First-principles data

We ran TPSS on a Sb-for-Se substitution (site 2 of 2) in Pb2SeTe [No. 10] (1 of 6 replaced) (remark: doubtful: it includes the strain energy of another functional's geometry) and found that its substitution energy is 1.82 eV.